Computed values

K3Cu3W2S7 (space group #4) (temperature: 300, doping: 20) was studied in a constant relaxation time in r2SCAN with spin-orbit coupling, where its Seebeck coefficient at room temperature and an electron concentration of 10²⁰ cm⁻³ in the constant relaxation time approximation equals -136 μV/K and its Seebeck coefficient at room temperature and a hole concentration of 10²⁰ cm⁻³ in the constant relaxation time approximation equals 184 μV/K.

Within a constant relaxation time in r2SCAN with spin-orbit coupling, BaSb2Te4 (space group #186) (temperature: 300, doping: 20) is found to have a Seebeck coefficient at room temperature and an electron concentration of 10²⁰ cm⁻³ in the constant relaxation time approximation of -42 μV/K and a Seebeck coefficient at room temperature and a hole concentration of 10²⁰ cm⁻³ in the constant relaxation time approximation of 111 μV/K.

Within Boltzmann transport at a constant relaxation time (r2SCAN's bands fitted to HSE06's, with spin-orbit coupling), HfAl4C4 (space group #164) (temperature: 300, bands: hse06, doping: 20) is found to have a Seebeck coefficient at room temperature and an electron concentration of 10²⁰ cm⁻³ in the constant relaxation time approximation of -150 μV/K, an electron conductivity effective mass m*c (n = 10²⁰ cm⁻³, T = 300 K) of 0.38 m0, a Fermi surface complexity factor at room temperature for an electron concentration of 10²⁰ cm⁻³ of 6.5, a maximum n-type power factor at room temperature (τ = 10 fs) of 17.4 μW/(cm K²), a peak thermoelectric power factor (PF) for electrons along the most favorable axis at room temperature with a constant relaxation time of 10 fs of 26.1 μW/(cm K²) and an n-type power factor anisotropy at room temperature (best-axis peak over worst-axis value at the same doping) of 43.4.

ScAl3C3 (space group P63/mmc) (temperature: 300, doping: 20) was studied in a constant relaxation time in r2SCAN, where its Seebeck coefficient at room temperature and an electron concentration of 10²⁰ cm⁻³ in the constant relaxation time approximation equals -133 μV/K and its Seebeck coefficient at room temperature and a hole concentration of 10²⁰ cm⁻³ in the constant relaxation time approximation equals 75 μV/K.